First-principles data

## BaMg2O3 in Immm, No. 71
HSEsol results
theoretical band gap: 4.61 eV

## Cr3SnGe2 in P6/mmm, No. 191
DFT-PBEsol results
lowest optical phonon at the zone centre (negative if imaginary): 78.35 cm⁻¹

## LaPd2Ga in R-3m
MS2 results
volume: 20.3 Å³/atom

## CuCrSe2 in R3m, No. 160, at 15 GPa
DFT-HSE06 results
remark: without LO-TO splitting
highest zone-center phonon: 355 cm-1

## Cu2Au2Ag in C2/c, No. 15, +1.5% biaxial strain in the (001) plane
DFT-r2SCAN results
theoretical band gap: 0.00 eV

## CuHg2AlSe4 in I-42m
r2SCANh results
volume: 25.2 Å³/atom

## LaNiZnGe2 in I-4m2, No. 119, on the lattice of LaPdZnGe2
DFT-r2SCAN results
mean distance to the nearest neighbour: 2.667 Å
mean distance from the Ni site to its 4 nearest neighbours: 2.508 Å

## Zr2B in R3m, No. 160
r2SCAN+SOC results
theoretical band gap: 0.00 eV

## NaSr2AcTe2Se2 in P2/m, No. 10
DFT-HSE06 results
volume: 33.7 Å³/atom

## Cd2Cu in P4/mmm
MACE-MPA-0 (machine-learned potential) results
lowest optical phonon at the zone centre (negative if imaginary): 40.10 cm⁻¹

## Na3LiCu4S4 in C2/m
HSE12s results
electron effective mass: 0.22 m_e

## LaTi2Ir3 in P4/mmm, No. 123
DFT-r2SCAN results
density of states within about 0.4 eV of the Fermi level: 0.512 states/eV per atom
highest zone-centre vibration of the computed cell: 326.9 cm⁻¹

## ordered InBr2.5Cl0.5 in P1, No. 1
r2SCAN+D3(BJ) results
remark: doubtful
hole mass (harmonic mean over directions): 1.644 m_e

## Pd2AgZn in Fm-3m, No. 225, at 4 GPa
DFT-r2SCAN results
density of states within about 0.2 eV of the Fermi level: 0.177 states/eV per atom
mean Fermi velocity: 10.02 10⁵ m/s

## Ca4Si2Se7S in Pm, No. 6, +1.6% biaxial strain in the (100) plane
DFT-r2SCAN results
theoretical band gap: 2.89 eV

## Cu6Ga2N in Fm-3m, No. 225
DFT-PBEsol results
bulk modulus: 144 GPa

## In4P2AsSb in P-4m2, No. 115
DFT-r2SCAN results
formation energy: -0.31 eV/atom

## PdAg5 in Cmmm, No. 65
PET-MAD-S 1.6 (machine-learned potential) results
lowest optical phonon at the zone centre (negative if imaginary): 94.65 cm⁻¹

## half-Heusler TiPtGe, +1.6% biaxial strain in the (001) plane
PBEsol on HSE06 bands + SOC results
hole mobility at 300 K (mean over directions): 73.75 cm²/(V s)
hole mobility at 300 K (in the strained plane, on average): 67.37 cm²/(V s)
hole mobility at 300 K (normal to the strained plane): 86.52 cm²/(V s)

## CdHgZn2Te4 in R3m, No. 160
DFT-r2SCAN results
formation energy: -0.45 eV/atom

## AlGa2P2Sb in Cm, No. 8
DFT-PBEsol results
transverse speed of sound in a polycrystal: 3.143 km/s
elastic Debye temperature: 367.0 K

## TiV2Ru in F-43m, No. 216, at 3 GPa
DFT-PBEsol results
remark: without LO-TO splitting
highest zone-center phonon: 295 cm-1

## In3GaAs3Bi in R3m, No. 160
DFT-PBEsol results
remark: metallic, and in good metals electrons carry most of the heat; the lattice part leaves out scattering by electrons, so may be too high
lowest optical phonon at the zone centre (negative if imaginary): 27.68 cm⁻¹
mean lattice thermal conductivity at 300 K: 8.930 W/(m K)
lattice thermal conductivity along the c axis at 300 K: 6.801 W/(m K)
mean lattice thermal conductivity at 300 K with a single isotope of each element: 8.948 W/(m K)

## Hg3S2Se in C2/c, No. 15, on the lattice of Pb3S2Se
DFT-PBEsol results
lowest optical phonon at the zone centre (negative if imaginary): -53.23 cm⁻¹

## tetragonal AgGaS2, -1.5% uniaxial strain along [001]
DD-r2SCANH results
theoretical band gap: 2.66 eV
lab value: unstrained AgGaS2 (I-42d): band gap 2.56 eV

## LaPdCuZn in R3m, No. 160
SevenNet-l3i5 (machine-learned potential) results
volume: 20.0 Å³/atom

## La3P2Te in Immm, No. 71
r2SCAN+SOC results
theoretical band gap: 0.00 eV

## Au2CdI4 in I-42m, No. 121
DFT-PBEsol results
remark: without LO-TO splitting
highest zone-center phonon: 144 cm-1

## Zn3SeC3 in P-6m2, No. 187
DFT (LDA) results
formation energy: 0.78 eV/atom

## TiAl5Mo3Ni3 in Cmm2, No. 35
MACE-MPA-0 (machine-learned potential) results
highest zone-centre vibration of the computed cell: 339.9 cm⁻¹

## wurtzite CdTe in P63mc, +2% biaxial strain in the (11-20) plane
Stillinger-Weber (force field) results
lowest optical phonon at the zone centre (negative if imaginary): 46.87 cm⁻¹

## NbPt2S2Se4 in P3m1, No. 156
r2SCAN+rVV10 results
volume: 21.1 Å³/atom